In the lab, SiO2 (amorphous) shows an ionisation energy of 9.4 eV. The (0001) face of alpha-quartz silica [P3$_1$21, no. 152] (slab thickness = 5.5 Å) was studied in LDA, where its ionization energy equals 8.57 eV.

A sheet of Ge2S3Se was studied in PBE (remark: doubtful), where its ionization energy equals 5.89 eV.